[PBEsol] OH-terminated monoclinic ZrO2(001) (7.5 bridging OH nm⁻²), band of the O-H stretch of hydrogen-bonded OH bonded to two Zr (one mode per cell) at the reacting site after the step O-H* + HfCl4 → O-HfCl3* + HCl, lateral cell size 1.1 nm² (remark: not checked against measurements; the product may have lower forms; rough, from few k-points): sum of the two in-plane components of the infrared intensity per cell = 2600 km/mol
[PBEsol] InGaZnO4 (amorphous, surface OH: 6.9 nm⁻²), band of the O-H stretch of hydrogen-bonded OH bonded to Ga (one mode per cell) at the reacting site after the step O-H* + Si(OEt)4 → O-Si(OEt)3* + EtOH, lateral cell size 1.2 nm² (remark: not checked against measurements; one small patch, and a learned potential made the glass; the product may have lower forms; rough, from few k-points): sum of the two in-plane components of the infrared intensity per cell = 910 km/mol
[r2SCAN+rVV10] SiO2 (amorphous, surface OH: 4.1 nm⁻²), band of the bend of OH bonded to Si (the highest in wavenumber of 3 such; one mode per cell) at the reacting site before the step O-H* + SiMe2(NMe2)2 → O-SiMe(NMe2)2* + CH4, lateral cell size 1.5 nm² (remark: not checked against measurements; one small patch, and a learned potential made the glass): IR intensity per cell from the dynamic dipole normal to the surface = 29 km/mol
[PBEsol] β-Si3N4(0001) with OH and NH coverages of 6.0 and 6.0 nm⁻², band of the symmetric C-H stretch of CH3 bonded to Si (3 modes per cell) at the reacting site after the step O-H* + SiMe3(NMe2) → O-SiMe3* + HNMe2, lateral cell size 1.5 nm² (remark: not checked against measurements; the product may have lower forms; rough, from few k-points): sum of the two in-plane components of the infrared intensity per cell = 4.9 km/mol
[r2SCAN+rVV10] clean Ir(111), band of the rock of CH3 bonded to Al (mixed with the Al-C stretch of CH3 bonded to Al; 2 modes per cell) at the reacting site before the step Cl* + AlMe2* → AlMe2Cl (earlier: AlMe2Cl monomer dissociates at its bond to Cl), lateral cell size 1.0 nm² (remark: not checked against measurements): IR intensity per cell from the dynamic dipole normal to the surface = 2.1 km/mol
[PBEsol] clean Si(001)-2×1, band of the bend of SiH bonded to Ge and two Si (2 modes per cell) at the reacting site after the step SiH2Cl2(g) → SiHCl2* + H* (at the two atoms of one dimer (bare Si and bare Ge)), 2.4 nm² cell (remark: not checked against measurements; the product may have lower forms): IR intensity per cell from the dynamic dipole normal to the surface = 0.3 km/mol
[PBEsol] clean W(110), band of the C-H stretch of CH bonded to two C and W (mixed with the C-H stretch of CH bonded to two C and two W; the 3rd highest in wavenumber of 3 such; one mode per cell) at the reacting site after the step aniline → NHPh* + H* (aniline dissociates at a bond to H), lateral cell size 1.1 nm² (remark: not checked against measurements; the product may have lower forms): IR intensity per cell from the dynamic dipole normal to the surface = 0.1 km/mol
[r2SCAN+rVV10] Ru(0001), with a quarter layer of O in hcp hollows (2×2), band of the antisymmetric Ru-O stretch of O bonded to Al and three Ru (one mode per cell) at the reacting site after the step AlMe3 → AlMe2* + Me*, 1.0 nm² cell (remark: not checked against measurements; the product may have lower forms): IR intensity per cell from the dynamic dipole normal to the surface = 0.0 km/mol